Simulation summary

## amorphous 2:1:3 indium-gallium-zinc oxide, in the absence of defects
HSE06 ΔSCF on r²SCAN geometries results
remark: such values missed their lab check; a learned potential made the glass
change in mean BE difference (O 1s minus In 3d) relative to crystalline In<sub>2</sub>O<sub>3</sub>, upper extreme of 7 quenched samples: 0.11 eV
1-sigma scatter of the change in the average XPS binding energy difference O 1s − In 3d (7 quenched samples): 0.07 eV
Δ⟨BE(O 1s) − BE(Zn 2p)⟩ vs crystalline ZnO, mean of 7 quenched samples: -0.35 eV
minimum over 7 quenched samples of the change in the average O 1s minus Zn 2p binding-energy separation relative to crystalline ZnO: -0.45 eV
change in mean BE difference (O 1s minus Zn 2p) relative to crystalline ZnO, upper extreme of 7 quenched samples: -0.29 eV
1-sigma scatter of the change in the average XPS binding energy difference O 1s − Zn 2p (7 quenched samples): 0.06 eV

## amorphous 3:2:1 indium-gallium-zinc oxide, defect-free, melt-quenched sample 4
LAK ΔSCF on r²SCAN geometries results
remark: such values missed their lab check; a learned potential made the glass
shift in the average binding-energy separation (O 1s minus In 3d) with respect to crystalline In<sub>2</sub>O<sub>3</sub>: 0.10 eV
Δ(ΔBE) vs. crystalline β-Ga<sub>2</sub>O<sub>3</sub> (mean O 1s BE minus mean Ga 2p BE): -0.39 eV
shift in the average binding-energy separation (O 1s minus Zn 2p) with respect to crystalline ZnO: -0.39 eV